DFT-PBEsol predicts that a neutral K-site vacancy in K2SbNbO6 [Pmm2, orthorhombic] (40-atom supercell) (remark: doubtful) has a net spin moment of the cell of 0.337 μB and a largest spin moment on one atom of 0.037 μB.